Computed values

Mn4Rh4CoIr3Si4 in P-43m, cubic; DFT-HSE06; density of states within about 0.4 eV of the Fermi level 0.160 states/eV per atom; spin polarisation near the Fermi level 84.97 %; largest spin moment on one atom 4.022 μB
K2Pd3Te4(0 0 1) slab in Fmmm, orthorhombic, 13.5 Å thick film; r2SCAN+SOC (remark: doubtful: it includes the strain energy of another functional's geometry); surface energy 0.1 J/m²
La2Ni3Si2(0 0 1) slab in C2/m, monoclinic, 11.9 Å thick film; r2SCAN+rVV10; density of states within about 0.2 eV of the Fermi level 0.657 states/eV per atom
TaMoN in P4/nmm, tetragonal, B atom occupying a N lattice site (BN), 1-in-8 replacement; v2-sregTM; density of states within about 0.4 eV of the Fermi level 0.292 states/eV per atom
CsK2RhO2 in I4/mmm, neutral K-on-Cs antisite, 30-atom cell, from the pure elements; DFT-PBEsol; formation energy 0.1 eV
Mg4Sc3TiRh4Pt4 in P-42m; DFT-PBEsol (remark: doubtful: the cell and its end members may not have kept one structure); energy of mixing from MgScRhPt and MgTiRhPt in the P-42m structure -3.782 meV/atom
LaIr2Al3(1 1 0) slab in Cmcm, orthorhombic, 18.5 Å thick film; DFT-PBEsol; calculated band gap 0.0 eV
AgInHfS3(1 1 0) slab in Cmcm, orthorhombic, 10.5 Å thick film; MACE-MPA-0 (machine-learned potential); surface energy 0.4 J/m²
Sc3S4 in P-1, Br substituting for S (5-fold site), 1 in 16; DFT-r2SCAN; lattice constant a 3.703 Å; lattice constant b 6.419 Å; lattice constant c 6.404 Å; mean distance from the doped site to its 5 nearest neighbours 2.823 Å; change in volume per atom 1.148 %
MgPd6Ga8, (10-11) slab, ca. 12 Å thick, in the ordered crystal's own setting, outermost Ga sites occupied by Sn; DFT-PBEsol; density of states within about 0.2 eV of the Fermi level 0.351 states/eV per atom
Ti2Ag in I4/mmm, tetragonal, Sn atom occupying a Ti lattice site (SnTi), 1-in-18 replacement; optPBE-vdW; substitution energy -0.2 eV
La4SnPTe2 in P2/m, monoclinic, neutral La vacancy (VLa) (next to 2 P, 1 Sn and 3 Te), 32-atom simulation cell, with respect to the elemental phases; DFT-r2SCAN; formation energy 3.7 eV
CrAl4(1 0 1) slab in I4/m, tetragonal, 12.1 Å thick film; DFT-HSE06; magnetic moment 0.5 μB per atom
IrAsTe, (010) slab, ≈12 Å thick, Te → S substitution at the outermost Te sites; HISS; calculated smallest direct gap 1.943 eV
NaLiY2F8 in Cmcm, orthorhombic, Cl atom occupying a F lattice site (ClF) (next to 1 Na and 2 Y), 1-in-16 replacement; DFT-PBEsol; substitution energy 2.9 eV
SrMgGe3 in Cmcm, orthorhombic; PET-MAD-S 1.6 (machine-learned potential); lowest optical phonon at the zone centre (negative if imaginary) 30.14 cm⁻¹
CaIn2As2O7 in R32; DFT (LDA); formation energy -1.8 eV per atom
Ba2ZnBi2 in C2/c, monoclinic, In atom occupying a Zn lattice site (InZn), 1-in-6 replacement; r2SCAN+D3(BJ); calculated widest gap near the Fermi level 0.251 eV; calculated gap between filled and empty levels 0.000 eV
Ca3STe2 in P63/mmc, neutral S vacancy, 36-atom cell, from the pure elements; r2SCAN+D3(BJ)+SOC (remark: doubtful: it includes the strain energy of another functional's geometry); formation energy 5.5 eV
CsSrCaO6I in R3, rhombohedral; HLE16 (remark: doubtful); hole mass (harmonic mean over directions) 4.760 m_e
Nb6WC2N5 in P1, triclinic, neutral N vacancy (VN) (site 5 of 5), 28-atom simulation cell; DFT-PBEsol; density of states within about 0.4 eV of the Fermi level 0.304 states/eV per atom
YScTe3(0 1 0) slab in P21/m, monoclinic, 4.2 Å thick film; DFT-PBEsol; calculated smallest direct gap 1.391 eV
Cr4AgZnTe5Se3 in Cm, monoclinic; DFT-PBEsol; volume 23 Å³ per atom
BiSb3Se6 in P21/m, monoclinic; HISS+SOC; calculated smallest direct gap 0.932 eV